DFT results

the TiCaSb<sub>2</sub> (11-20) surface (R3m, no. 160) (8.1 Å film) was studied in PET-OMat-S (machine-learned potential), where its surface energy per unit area equals 0.61 J/m2.

the Ir<sub>2</sub>LaMgGe<sub>2</sub> (10-10) surface (P-3m1, no. 164) (3.7 Å film) was studied in DFT-r2SCAN, where its surface energy per unit area equals 1.41 J/m2.

the Al<sub>4</sub>NiRh<sub>2</sub> (0001) surface (R-3m, no. 166) (13.3 Å film) was studied in DFT-PBEsol, where its surface energy per unit area equals 1.64 J/m2.

Within DFT-r2SCAN, the MoNb<sub>5</sub> (1 1 0) surface (P4/mmm, no. 123) (9.2 Å film) is found to have a surface energy per unit area of 2.35 J/m2.

Within AM05, the InPd<sub>2</sub>Mn (1 1 0) surface (Fm-3m, no. 225) (8.9 Å film) (remark: doubtful: it includes the strain energy of another functional's geometry) is found to have a surface energy per unit area of 1.42 J/m2.

the La<sub>2</sub>CaTe<sub>3</sub> (10-10) surface (P-3m1, no. 164) (3.9 Å film) was studied in DFT-PBEsol, where its surface energy per unit area equals 0.94 J/m2.

the CuPt<sub>2</sub>SrSi<sub>2</sub> (10-10) surface (P-3m1, no. 164) (10.8 Å film) was studied in r²SCAN+SOC (remark: doubtful: it includes the strain energy of another functional's geometry), where its surface energy per unit area equals 1.62 J/m2.

The (101) surface of Sr4SnP (P4/mmm) (17.4 Å film) was studied in HSE12 (remark: doubtful: it includes the strain energy of another functional's geometry), where its surface energy per unit area equals 0.41 J/m2.

The (110) surface of Rh2CoSe6 (C2/m) (10.7 Å film) was studied in MACE-MPA-0 (machine-learned potential), where its surface energy per unit area equals 0.83 J/m2.

The (11-20) surface of Mg2Cd3S4Te (R3m) (4.2 Å film) was studied in r²SCAN+rVV10, where its surface energy per unit area equals 0.46 J/m2.

Within PET-OMat-S (machine-learned potential), the NiPd<sub>4</sub>Fe<sub>4</sub> (0 0 1) surface (I4/mmm, no. 139) (5.4 Å film) is found to have a surface energy per unit area of 1.84 J/m2.

Within DFT-PBEsol, the (110) surface of Zr2Cu (I4/mmm) (11.3 Å film) is found to have a surface energy per unit area of 1.91 J/m2.